lead titanium niobium oxide Pb₂TiNbO₆ [P4/mmm, tetragonal], uniaxial [110] strain of -1.5% by PBEsol → DOS within ~0.2 eV of E_F 0.239 states/eV per atom, uniaxial stress (+ tensile, − compressive) -2.497 GPa
Fe [Fm-3m, cubic], (001) biaxial strain, ε = +1.6% by r²SCAN (remark: doubtful) → DOS within ~0.2 eV of E_F 1.566 states/eV per atom, mean magnitude of the group velocity on the Fermi surface 3.822 10⁵ m/s
Sn₄CdSeTe₄ [I4mm, tetragonal] by PBEsol → DOS within ~0.2 eV of E_F 0.122 states/eV per atom
delta′-Ti2N [I41/amd], -1.5% biaxial strain in the (100) plane, other dimensions held by r²SCAN → DOS within ~0.2 eV of E_F 0.422 states/eV per atom